Ti4Ru2Fe4Ir2ZnGa3 in Fmm2
functional: r2SCAN meta-GGA
remark: doubtful: it includes the strain energy of another functional's geometry
energy of mixing ΔE_mix (reference states: Ti2RuFe2IrGa2 and Ti2RuFe2IrZn2, both in space group P-4m2): 3.089 meV per atom